Calculated properties

- pristine Ru(0001), reaction TiI4 → TiI3* + I* at a full inhibitor layer of aniline (bound by aniline → C6H6N* + ½ H2; 1.9 per nm²), 1.57 nm² cell: rev-vdW-DF2//r2SCAN+rVV10 (remark: not checked against measurements; from a constrained structure, not a true saddle; other bonds change too; the inhibitors move aside, over an unknown barrier) transition-state energy (relative to the separated reactants) -4.18 eV
- amino-functionalized HfO2(001) (monoclinic phase, μ-NH2 coverage 3.8/nm², μ-OH coverage 3.8/nm²), reaction Ru(tmm)(CO)3 → Ru(tmm)(CO)2* + CO (Ru(tmm)(CO)3 = tricarbonyl(trimethylenemethane)ruthenium), 1.06 nm² cell: rev-vdW-DF2//r2SCAN+rVV10 (remark: r2SCAN+rVV10 missed its lab check on barriers; a lower path may exist; the slab has a lower form) transition-state energy (relative to the separated reactants) 1.21 eV
- bare Cu(111), reaction Mn(iPr-amd)2 → Mn(iPr-amd)* + iPr-amd* (Mn(iPr-amd)2 = bis(N,N'-diisopropylacetamidinato)manganese), 1.48 nm² cell: RPBE//r2SCAN+rVV10 (remark: r2SCAN+rVV10 missed its lab check on barriers; from a constrained structure, not a true saddle) transition-state energy (relative to the separated reactants) 1.72 eV
- TiN(111) with a full monolayer of O at the next-layer N lattice sites and 1/3 ML H bonded to O, reaction O-H* + HfCl4 → O-HfCl3* + HCl at a full inhibitor layer of 3-hexyne (bound by hexyne + H* → C6H11*; 3.1 per nm²), 1.62 nm² cell: r2SCAN+rVV10 (remark: not checked against measurements; from a constrained structure, not a true saddle; the true top may be higher) transition-state energy (relative to the separated reactants) 1.08 eV, activation barrier (from the adsorbed state) 1.52 eV, shift of the transition-state energy by the inhibitor (inhibited less uninhibited surface, each at its best site) 2.17 eV
- bare W(110), reaction MoCl5 → MoCl5* (between the inhibitors) at a full inhibitor layer of pinacolborane (bound by HBpin → BC6H12O2* + ½ H2; 2.7 per nm²), 1.48 nm² cell: rev-vdW-DF2//r2SCAN+rVV10 (remark: not checked against measurements; the inhibitors move aside, over an unknown barrier; the top may be a constrained point on the way into the layer) transition-state energy (relative to the separated reactants) -0.55 eV
- amorphous SiO2 surface bearing 4.1 OH groups per nm², reaction O-[C3H9Si]* + Si(OH)(OtBu)3 → O-Si(OtBu)3* + [C3H9Si]OH (Si(OH)(OtBu)3 = tris(tert-butoxy)(hydroxy)silane) at a full inhibitor layer of (dimethylamino)trimethylsilane (bound by SiMe3(NMe2) + H* → SiC3H9* + C2H7N; 2.8 per nm²), less one molecule per cell,, 1.45 nm² cell: optB88-vdW//r2SCAN+rVV10 (remark: not checked against measurements; a higher saddle may lie on the way; one patch of a glass that a learned potential made; the slab has a lower form) transition-state energy (relative to the separated reactants) 2.12 eV, activation barrier (from the adsorbed state) 3.42 eV